Al on Ga's site next to S on O's site in beta-Ga2O3 [C2/m] was studied in r²SCAN (remark: the host may rearrange around Al_Ga–S_O(+4)), where its metastable trap level Et − Ev (+5/+4) equals -0.62 eV and its metastable trap level Et − Ev (+4/+3) equals 0.73 eV. Se vacancy in Cu2Al2TeSe3 [C2] (site 4c at 0.25 0.26 0.75) was studied in r²SCAN with HSE06 band edges (remark: further charges may be stable), where its zero-phonon energy for hole capture at a centre of charge -1 equals 1.43 eV, its relaxation energy for hole capture in charge state -1 equals 0.19 eV, its mean phonon energy Eph for capture of a hole by the -1 charge state equals 25 meV, its lower bound on the electron–phonon coupling strength (Huang–Rhys S) for hole capture at defect charge -1 equals 7.5, its ΔEb (classical, nonradiative hole capture, q = -1) equals 2.07 eV and its photoluminescence peak energy for radiative recombination of a valence-band hole with the defect in charge state -1 equals 1.24 eV. Within r²SCAN, the (10-11) surface of Ni3Sn-type La3Al [P63/mmc] (ending in 2 La over La) is found to have a displacement of surface lanthanum atoms away from the middle of the slab of -0.27 angstrom. A neutral Ca vacancy in CaSnO3 [R-3] (Ca-rich) was studied in r²SCAN, where its change in total magnetization equals 0.0 Bohr magnetons. The V_Y-H_i complex in cubic Y2O3 was studied in HSE (remark: the host may rearrange around v_Y–H_i(+1)), where its trap level Et − Ev (+1/−2) equals 1.53 eV and its trap depth Ec − Et (+1/−2) equals 4.13 eV. The (201) surface plane of Nb2CoSr3O9 [C2/m, no. 12] (top layer Sr2O2 (out of Sr3O3), then CoNb2O6, from the bulk band edges) was studied in r²SCAN+U, where its conduction band minimum below the vacuum level equals 1.0 eV. Within HSE, the (11-1) surface plane of ordered AgGaTe1.5S0.5 [C2, no. 5] (top layer AgTe, then Ga, from the bulk band edges) is found to have a conduction band minimum below the vacuum level of 4.2 eV. Within r²SCAN, the (14-50) surface plane of Pd4Y3 [R-3, no. 148] (top layer YPd, then YPd2) is found to have a half the trace of the surface stress tensor (tensile positive) of 1.6 N/m. Within r²SCAN with HSE06 band edges, Mo_As in keutschite (Cu2AgAsS4) (in the growth limit that most favours this defect) is found to have an E_f(q = +1, EF = E_VBM) of 0.33 eV, an E_f(q = 0, EF = E_VBM) of 1.05 eV and an E_f(q = -1, EF = E_VBM) of 2.16 eV. Within r²SCAN+rVV10 with HSE06 band edges, Zr on Dy's site in DyPSe3S [P-1] is found to have a N_unpaired (excluding 4f, q = +1) of 0.00 and a N_unpaired (excluding 4f, q = 0) of 1. The (001) surface plane of ordered Mg0.6Hg0.4Se [I-4m2, no. 119] (top layer half a plane of Hg, then Se and Mg, from the bulk band edges) was studied in HSE, where its conduction band minimum below the vacuum level equals 4.6 eV. The (0001) surface plane of trigonal Bi2Cs3Br9 (top layer CsBr3, then Bi) was studied in r²SCAN+rVV10, where its E_surf equals 0.1 J/m^2. Within r²SCAN, a random solid solution of Sc2.5Mn2.5Ge3 [P63/mcm, no. 193] is found to have a mixing enthalpy ΔH_mix of 44.8 meV/atom, an interaction parameter Ω of 0.287 eV per shared site, a net spin moment ms of 1.15 μ_B/atom, a ρ_calc of 5.44 g/cm³ and a relative volume deviation from Vegard's law of 5.8 %. Within r²SCAN, the (10-10) surface of 6H-ZnS [P63mc] (ending in half a plane of ZnS over ZnS, from the bulk band edges) is found to have an E_vac − E_VBM of 6.4 eV. Experiment gives ZnS (phase not stated) an ionisation energy of 7.6 eV. Within HSE, the (110) surface plane of double perovskite MoNiBa2O6 (top layer 2 O, then Ba2NiMoO2, from the bulk band edges) is found to have an E_vac − E_VBM of 7.0 eV. Within r²SCAN with HSE06 band edges, Y_Ca in Ag2CaO4 [I41/a, no. 88] (in equilibrium with the host's decomposition products) (remark: further charges may be stable) is found to have an E_f(q = +1, EF = E_VBM) of -1.93 eV. The (001) surface plane of ordered CdSn0.5Ge0.5P2 [I-4, no. 82] (top layer half a plane of P, then CdSn, from the bulk band edges) was studied in r²SCAN, where its conduction band minimum below the vacuum level equals 4.4 eV. A self-trapped electron polaron in rutile (TiO2) was studied in r²SCAN, where its energy gain upon self-trapping equals 0.10 eV, its Ec − Et equals 0.72 eV and its lattice distortion energy equals 0.62 eV. The (101) surface plane of InRhHfMg [P4mm, no. 99] (top layer Mg, then Rh) was studied in r²SCAN, where its work function equals 3.7 eV. Sc on Mg's site in wurtzite MgTe [P63mc] (in the growth that favours it most) was studied in r²SCAN+rVV10 with HSE06 band edges, where its E_f(q = +1, EF = E_VBM) equals -1.07 eV, its E_f(q = 0, EF = E_VBM) equals 1.38 eV, its E_f(q = -1, EF = E_VBM) equals 4.87 eV and its E_f(q = -2, EF = E_VBM) equals 8.52 eV. Within HSE, H_i in distorted perovskite HfCaS3 is found to have a trap level Et − Ev (+1/−1) of 2.06 eV and a trap depth Ec − Et (+1/−1) of 0.28 eV. The (10-10) surface plane of In2Bi2Te5 [P-3m1, no. 164] (top layer BiTe2, then In2Te) was studied in r²SCAN+rVV10, where its work function equals 4.5 eV. The (011) surface plane of Al7Cu5Ca [Imm2, no. 44] (top layer CaCu2, then CuAl) was studied in r²SCAN, where its work function equals 3.1 eV. Dy_Ca in Bi3Ca5F [I4/mcm, no. 140] (4c site at fractional coordinates (0, 0, 0), growth optimized for forming this defect) was studied in r²SCAN+rVV10 with HSE06 band edges, where its defect formation energy at mid-gap equals 0.10 eV.